K4SiGeP4 (space group I222, orthorhombic), uniaxially strained by +1% along [001] by DFT-PBEsol => atomic volume 27 Å^3/atom
AuSbSn (space group P4/nmm) by DFT-HSE06 => atomic volume 25 Å^3/atom
SnCdNaTlS4 (space group I-4, tetragonal) by DFT-r2SCAN => atomic volume 27 Å^3/atom
HfCu2Rb2S4 (space group C222, orthorhombic), uniaxially strained by -1.5% along [001] by LDA+U => atomic volume 22 Å^3/atom